Simulation summary

product complex of the gas-phase reaction MoOF4 + Si(OH)3(Si(OH)3) → MoO(Si(OH)3)F3 + SiF(OH)3, singlet; second reactant: a molecular model of an oxygen vacancy, which is an Si-Si bond; surface modeled: silica
functional: PBE0-D3(BJ)//ωB97X-D3(BJ)
remark: not checked against measurements
enthalpy at 298 K relative to the separated reactants: -139.8 kJ/mol

pre-reactive complex for the silylation reaction MoI4 + SiH4 → Mo(SiH3)I3 + HI in the gas phase, triplet electronic state
functional: ωB97M-V//ωB97X-D3(BJ)
remark: not checked against measurements
enthalpy at 298 K relative to the separated reactants: -4.8 kJ/mol

reactant complex of the gas-phase ligand exchange Cu(hfac)(vtms) + AlH3 → CuH(vtms) + AlH2(hfac), singlet; hfac: hexafluoroacetylacetonate, vtms: vinyltrimethylsilane, SiC5H12
functional: ωB97M-V//ωB97X-D3(BJ)
remark: not checked against measurements
enthalpy at 298 K relative to the separated reactants: -71.5 kJ/mol

reactant complex for gas-phase oxidative addition of CH3CH2I to Co(CO)2(NO) to give Co(C2H5)I(CO)2(NO), singlet state
functional: PW6B95-D3(BJ)//ωB97X-D3(BJ)
remark: not checked against measurements; spin-contaminated
enthalpy at 298 K relative to the separated reactants: -65.9 kJ/mol

precursor complex for gas-phase conversion of HfCl4 and Si(OSiH3)3 into HfCl3 and SiCl(OSiH3)3, doublet; second reactant: a molecular model of an E′ centre, which is a threefold Si with an unpaired electron; surface modeled: silica
functional: PW6B95-D3(BJ)//ωB97X-D3(BJ)
remark: not checked against measurements; strong spin-orbit coupling is left out
enthalpy at 298 K relative to the separated reactants: -62.5 kJ/mol

product complex of the gas-phase silylation Sc(MeCp)3 + SiH4 → Sc(MeCp)2(SiH3) + MeCpH, singlet; MeCpH: 1-methylcyclopentadiene
functional: ωB97M-V//ωB97X-D3(BJ)
remark: not checked against measurements
enthalpy at 298 K relative to the separated reactants: 45.0 kJ/mol

product complex of the gas-phase protolysis Pt(MeCp)(CH3)3 + N2H4 → Pt(NH2NH)(CH3)3 + MeCpH, singlet; MeCpH: 1-methylcyclopentadiene
functional: PW6B95-D3(BJ)//ωB97X-D3(BJ)
remark: not checked against measurements
enthalpy at 298 K relative to the separated reactants: 68.8 kJ/mol

reactant complex of the gas-phase reaction Hf(CH3O)(MeCp)2(CH3) + HOSiH2OSiH2OH → Hf(OSiH2OSiH2OH)(CH3O)(MeCp)2 + CH4, singlet; second reactant: a molecular model of a pair of neighbouring silanols; surface modeled: silica
functional: PW6B95-D3(BJ)//ωB97X-D3(BJ)
remark: not checked against measurements
enthalpy at 298 K relative to the separated reactants: -55.4 kJ/mol

reactant complex of the gas-phase protolysis IrCp(CO)2 + HCOOH → Ir(HCOO)(CO)2 + CpH, singlet state
functional: PW6B95-D3(BJ)//ωB97X-D3(BJ)
remark: not checked against measurements
enthalpy at 298 K relative to the separated reactants: -30.3 kJ/mol

intermediate formed when TiCl4 undergoes gas-phase ligand exchange with AlH(CH3)2 to yield TiHCl3 and Al(CH3)2Cl, spin singlet, original and newly formed bonds coexisting
functional: ωB97M-V//ωB97X-D3(BJ)
remark: not checked against measurements
enthalpy at 298 K relative to the separated reactants: -80.0 kJ/mol

post-reactive complex for WCl5 + SiH(CH3)3 → WHCl4 + SiCl(CH3)3 (ligand exchange, gas phase), doublet state
functional: PW6B95-D3(BJ)//ωB97X-D3(BJ)
remark: not checked against measurements; strong spin-orbit coupling is left out
enthalpy at 298 K relative to the separated reactants: -59.3 kJ/mol

the reactant complex of the gas-phase reaction SiCl(CH3)3 + Si(O)(OSiH3)2 → Si(CH3)3(OSiCl(OSiH3)2), singlet; second reactant: a molecular model of a silanone, which is an Si=O; surface modeled: silica
functional: ωB97M-V//ωB97X-D3(BJ)
remark: not checked against measurements
enthalpy at 298 K relative to the separated reactants: -63.2 kJ/mol

reactant complex for gas-phase oxidative addition of CH4 to PtCl2(CO) to give PtH(CH3)Cl2(CO), singlet state
functional: PW6B95-D3(BJ)//ωB97X-D3(BJ)
remark: not checked against measurements
enthalpy at 298 K relative to the separated reactants: -45.0 kJ/mol

reactant complex of the gas-phase protolysis Ir(EtCp)(chd) + HCOOH → Ir(HCOO)(chd) + EtCpH, singlet; EtCpH: 1-ethylcyclopentadiene, chd: 1,3-cyclohexadiene
functional: PW6B95-D3(BJ)//ωB97X-D3(BJ)
remark: not checked against measurements
enthalpy at 298 K relative to the separated reactants: -27.8 kJ/mol

reactant complex of the gas-phase reaction Al(CH3CH(CH3)O)(CH3)2 + SiCl(OSiH3)3 → Al(CH3)2Cl + Si(OSiH3)3(OCH(CH3)2), singlet; second reactant: a molecular model of a chloride; surface modeled: silica
functional: r2SCAN-D4//ωB97X-D3(BJ)
remark: not checked against measurements
enthalpy at 298 K relative to the separated reactants: -100.3 kJ/mol

intermediate of the gas-phase ligand exchange Ni(CH2CHCH2)Cp + AlH3 → NiHCp + AlH2(CH2CHCH2), spin singlet, original and newly formed bonds coexisting
functional: ωB97M-V//ωB97X-D3(BJ)
remark: not checked against measurements
enthalpy at 298 K relative to the separated reactants: -89.1 kJ/mol

pre-reaction complex for the gas-phase abstraction reaction TiCl4 + H → TiCl3 + HCl, doublet state
functional: PBE0-D3(BJ)//ωB97X-D3(BJ)
remark: not checked against measurements
enthalpy at 298 K relative to the separated reactants: -1.4 kJ/mol

precursor complex for gas-phase conversion of WCl5 and HOSiH2OSiH2OH into W(OSiH2OSiH2OH)Cl4 and HCl, doublet; second reactant: a molecular model of a pair of neighbouring silanols; surface modeled: silica
functional: PBE0-D3(BJ)//ωB97X-D3(BJ)
remark: not checked against measurements; strong spin-orbit coupling is left out
enthalpy at 298 K relative to the separated reactants: -83.4 kJ/mol

an intermediate of the gas-phase insertion CrO2Cl2 + SiH2 → CrO2(SiH2Cl)Cl, singlet, with both the old and the new bonds
functional: ωB97M-V//ωB97X-D3(BJ)
remark: not checked against measurements
enthalpy at 298 K relative to the separated reactants: -91.5 kJ/mol

the product complex of the gas-phase ligand exchange TaBr5 + AlH3 → TaHBr4 + AlH2Br, singlet
functional: PBE0-D3(BJ)//ωB97X-D3(BJ)
remark: not checked against measurements
enthalpy at 298 K relative to the separated reactants: -168.0 kJ/mol

reactant complex of the gas-phase oxidative addition Rh(acac) + NH3 → RhH(acac)(NH2), triplet; acac: acetylacetonate
functional: ωB97M-V//ωB97X-D3(BJ)
remark: not checked against measurements; a ground state's spin is unsure
enthalpy at 298 K relative to the separated reactants: -105.9 kJ/mol

post-reactive complex for RhF6 + Al(CH3)3 → Rh(CH3)F5 + Al(CH3)2F (ligand exchange, gas phase), quartet state
functional: ωB97M-V//ωB97X-D3(BJ)
remark: not checked against measurements
enthalpy at 298 K relative to the separated reactants: -694.1 kJ/mol

intermediate formed when TaI5 undergoes gas-phase ligand exchange with BH3 to yield TaHI4 and BH2I, spin singlet, original and newly formed bonds coexisting
functional: PW6B95-D3(BJ)//ωB97X-D3(BJ)
remark: not checked against measurements
enthalpy at 298 K relative to the separated reactants: -92.3 kJ/mol